Computed values

formula & symmetry & method & remark & result \\
\hline
In$_2$Ga$_2$SSe$_3$ & P3m1 & DFT (LDA) & doubtful: it includes the strain energy of another functional's geometry & formation energy from the elements -0.52 eV atom⁻¹ \\
YNiPdAl$_3$ & P6$_3$/mmc & PET-OMat-S (machine-learned potential) & - & single-crystal elastic constant C44 70.02 GPa; ν$_{VRH}$ 0.260; speed of sound (longitudinal, polycrystalline) 5.955 km s⁻¹; v$_t$ (polycrystal) 3.390 km s⁻¹; Debye temperature from elastic constants 437.4 K \\